DFT results

formula, symmetry, system, functional, remark, result, experiment
"EtOH adsorbed on amorphous Si2N2O with 1.7 NH2, 3.4 OH and 3.4 NH per nm²", -, "coverage 0.85 per nm², intact", RPBE-D3//r2SCAN+rVV10, "not checked against measurements; one small patch, and a learned potential made the glass; the surface is metastable, as it has a lower form", "E_slab+ads − E_slab − E_ads,free -0.84 eV", -
threefold-coordinated N with a dangling bond (bonded to three Ga) near the Al2O3/Al0.25Ga0.75N(0001) interface, -, "1.0 Å into the Al0.25Ga0.75N from interface 2, the N face, (000-1), of Al0.25Ga0.75N against Al2O3, total charge 0, reaction: N• + H2 → N-H + H", HISS, one path at one site in one model; a doubtful saddle; no saddle lies above both ends; not checked against measurements, activation energy of the forward reaction 0.00 eV; backward barrier 0.50 eV, -
orthorhombic Ni1 Si1, "Pnma, orthorhombic", "vacancy-assisted tin migration, on Si's site, paired with a vacancy of Si, axes b < a < c", r²SCAN, this method missed its lab check; an upper bound, activation energy of diffusion at a fixed vacancy concentration 1.15 eV, -
"hydroxylated bixbyite Y2O3(111), with 3.1 bridging OH per nm²", -, "band of the bend of OH bonded to three Y (the lower in wavenumber of 2 such; 6 modes per cell), 1.9 nm² cell", r2SCAN+rVV10, such values missed their lab check in r2SCAN+rVV10, lowest harmonic frequency in the band 485 cm^-1; harmonic wavenumber of the highest mode in the band 515 cm^-1; band position in the harmonic approximation with the electric vector perpendicular to the surface 507 cm^-1; harmonic frequency for in-plane polarization 502 cm^-1, -
free pair of neutral lanthanum and osmium atoms, -, "lowest electronic state found, spin-unrestricted", scalar-relativistic MP2, "less sure, as one determinant describes the pair poorly; unlike r2SCAN's", net unpaired electron count at an internuclear distance of 0.8 Å 1, -
B2 PdAl, Pm-3m, -, PBEsol, -, cell length a 3.0425 angstrom, a = 3.036 Å (β)
"dissociative electron ionisation of an isolated ZnCl(OCH2CF3) molecule giving neutral Zn(OCH2CF3), Cl⁺ and 2 outgoing electrons", -, -, B2GP-PLYP-D3(BJ)//ωB97X-D3(BJ), not checked against measurements, thermochemical reaction threshold ΔE(0 K) 17.26 eV, -
substitutional Ag on the Sn site in freestanding 1T-SnS2 monolayer, -, -, rev-vdW-DF2, such values missed their lab check, (0/-1) defect level above the top of the valence band 1.11 eV; (0/-1) defect level below the bottom of the conduction band 0.37 eV; (0/-1) transition level referenced to vacuum -5.83 eV; (-1/-2) defect level above the top of the valence band 2.29 eV; (-1/-2) defect level below the bottom of the conduction band -0.80 eV; (-1/-2) transition level referenced to vacuum -4.66 eV, -
amorphous Al2O3 with 7.2 F/nm², -, "ligand transfer F* + BCl3 → Cl* + BFCl2, which hands Cl to a top Al atom (originally bonded to 2 O and 2 F), 1.11 nm² cell", rev-vdW-DF2//r2SCAN+rVV10, "not checked against measurements; one patch of a glass that a learned potential made; the surface is metastable, as it has a lower form", "pre-reaction adsorption energy, negative for a bound state -0.40 eV; ΔE_rxn (separated reactants → separated products) -0.31 eV; energy of reaction from the isolated reactants to the adsorbed products, without desorption -0.71 eV; desorption energy (E_des) of the gas-phase product 0.40 eV", -
fluorinated silicate glass (SiOF) containing 7 at.% F (Si36F8O68 cell), -, "reaction Si-F + HF → Si-F + HF of one molecule with one Si-F bond, at one 1.58 Å bond picked as typical, with the attacked Si bonded to F at 1.58, O at 1.60, O at 1.60 and O at 1.61 Å, and the leaving F to 1 Si", r2SCAN+rVV10, "barely checked against measurements; the glass is a bond-switching model; probably about 0.2 eV too low, to judge by coupled cluster on molecules", saddle-point energy (isolated molecule + pristine glass taken as zero) 1.12 eV; Ea (from the molecule's lowest state next to the bond) 1.56 eV, -
gaseous Ni(OH), -, name: hydroxonickel, r2SCAN-D4//ωB97X-D3(BJ), not checked against measurements; a ground state's spin is unsure, adiabatic electron affinity EA_ad 1.17 eV; vertical detachment energy (VDE) of the anion 1.28 eV, -
cubic Mo, "Im-3m, cubic", "in tension along [210], other stresses relaxed", RPBE, not checked against measurements, engineering tensile strain at peak stress 12.5 %, -
amorphous SiC:H with a hydrogen content of 42 at.% (simulation cell Si40C44H60), -, "reaction Si-CH3 + NH3 → Si-NH2 + CH4 of one molecule with one Si-CH3 bond, at one 1.89 Å bond picked as typical, with the attacked Si bonded to 4 C, and the leaving C to 3 H and 1 Si at angles of 104°, 109° and 122° to the bond", PBE0-D3(BJ) on r2SCAN+rVV10 geometries, not checked against measurements; the glass is a bond-switching model, energy of the molecular precursor state relative to the gas-phase molecule plus the empty glass -0.37 eV, -
dissociation of gaseous Ge(NCO)4⁻ into Ge(NCO)3⁻ and NCO, -, -, ωB97M-V//ωB97X-D3(BJ), not checked against measurements, ΔE_diss(0 K) 1.74 eV, -
clean NiAl(110) with adsorbed SOCl2, -, "coverage 1.08 per nm², reacted: split into SO (on Al and Ni) and 2 × Cl (on Al and Ni), 2 S-Cl bonds opened", vdW-DF2, the same calculation in r2SCAN+rVV10 missed its lab check; other products may be lower, reactive adsorption energy relative to the gas-phase molecule (negative = exothermic) -4.32 eV, -
a-InGaZnO (In:Ga:Zn = 1:4:1), -, "O atom (bonded to 4 Ga; 2.56 Å from the defect) at an O vacancy (charge +2; the missing O was bonded to 1 In and 2 Ga; nearest metals Ga at 2.1 Å, Ga at 2.3 Å, Ga at 2.5 Å, In at 2.9 Å and Ga at 2.9 Å)", HSE06 on r2SCAN geometries, such values missed their lab check; a learned potential made the glass, C_Q(¹⁷O) -2.21 MHz, -